With r2SCAN, we obtain for CoS in P63/mmc (constrained to the TaS lattice) a minimum optical phonon frequency ω_min at the Γ point (imaginary modes negative) of -189.3 cm-1.

Calculations on VNb2C2 in Immm with r2SCAN yield a minimum optical phonon frequency ω_min at the Γ point (imaginary modes negative) of 193.0 cm-1.

With PBEsol, we obtain for Nb8Ag in I4/mmm ((001)-plane biaxial strain: +0.5%) a minimum optical phonon frequency ω_min at the Γ point (imaginary modes negative) of 102.9 cm-1.

Calculations on In2AlGaP2Sb2 in Cm ((010)-plane biaxial strain: -2.4%) with PET-MAD-S 1.6 (machine-learned potential) yield a minimum optical phonon frequency ω_min at the Γ point (imaginary modes negative) of 43.23 cm-1.

Calculations on 1T-HfSe2 in P-3m1 (-1% [11-20] uniaxial strain) with r2SCAN+D3(BJ) yield a minimum optical phonon frequency ω_min at the Γ point (imaginary modes negative) of 106.0 cm-1, a κl,avg (300 K) of 8.731 W/m·K, a κL (⊥ c, 300 K) of 12.03 W/m·K, a κL along the c axis at 300 K of 2.138 W/m·K and a mean κ_lat of the monoisotopic crystal at T = 300 K of 8.826 W/m·K.

Calculations on SrMg2Sb2O8 in R-3 (on the lattice of SrMg2P2O8) with r2SCAN yield a minimum optical phonon frequency ω_min at the Γ point (imaginary modes negative) of 107.7 cm-1, a mean electronic dielectric constant ε∞ of 3.620, a directionally averaged long-wavelength refractive index of 1.903 and a birefringence (ne − no) of -0.015.

With r2SCAN, we obtain for HfZrO4 in I-4m2 (P = 7.5 GPa) a minimum optical phonon frequency ω_min at the Γ point (imaginary modes negative) of 126.0 cm-1, a κl,avg (300 K) of 11.19 W/m·K, a κL (⊥ c, 300 K) of 14.15 W/m·K, a κL along the c axis at 300 K of 5.268 W/m·K and a mean κ_lat of the monoisotopic crystal at T = 300 K of 11.25 W/m·K.

Calculations on Ga4Se3S5 in P1 with r2SCAN yield a minimum optical phonon frequency ω_min at the Γ point (imaginary modes negative) of 52.94 cm-1, a mean electronic dielectric constant ε∞ of 6.257 and a directionally averaged long-wavelength refractive index of 2.502.

With r2SCAN+D3(BJ)-ATM, we obtain for SrCaIn4O8 in F-43m a minimum optical phonon frequency ω_min at the Γ point (imaginary modes negative) of 94.69 cm-1, a mean electronic dielectric constant ε∞ of 3.746, a directionally averaged long-wavelength refractive index of 1.936 and a birefringence (ne − no) of 0.000.

Calculations on Zr2MoAu in P4/mmm ([100], [001] shear strain component = +2.25%) with PET-MAD-S 1.6 (machine-learned potential) yield a minimum optical phonon frequency ω_min at the Γ point (imaginary modes negative) of 93.60 cm-1.

With MACE-MPA-0 (machine-learned potential), we obtain for Sr2Ru4Si2AsP in Amm2 (-2% uniaxial strain along [010]) a minimum optical phonon frequency ω_min at the Γ point (imaginary modes negative) of 94.14 cm-1.

With r2SCAN+D3(BJ)-ATM, we obtain for BaHgO2 in P63/mmc a minimum optical phonon frequency ω_min at the Γ point (imaginary modes negative) of 16.09 cm-1, a mean electronic dielectric constant ε∞ of 3.448, a directionally averaged long-wavelength refractive index of 1.857 and a birefringence (ne − no) of 0.271.

With PBEsol, we obtain for KNa2CuO2 in I4/mmm a minimum optical phonon frequency ω_min at the Γ point (imaginary modes negative) of 100.3 cm-1, a κl,avg (300 K) of 2.378 W/m·K, a κL (⊥ c, 300 K) of 2.658 W/m·K and a mean κ_lat of the monoisotopic crystal at T = 300 K of 2.388 W/m·K.

With PET-OMat-S (machine-learned potential), we obtain for YTiNbIr2 in I-4m2 a minimum optical phonon frequency ω_min at the Γ point (imaginary modes negative) of 97.99 cm-1.

With PBEsol, we obtain for Nb4B2SnSe in P-6m2 a minimum optical phonon frequency ω_min at the Γ point (imaginary modes negative) of 91.23 cm-1.

With PBEsol, we obtain for GaAlBi2 in I-42d (remark: metallic, and in good metals electrons carry most of the heat; the lattice part leaves out scattering by electrons, so may be too high) a minimum optical phonon frequency ω_min at the Γ point (imaginary modes negative) of 32.87 cm-1, a κl,avg (300 K) of 13.71 W/m·K, a κL (⊥ c, 300 K) of 13.91 W/m·K and a mean κ_lat of the monoisotopic crystal at T = 300 K of 13.75 W/m·K.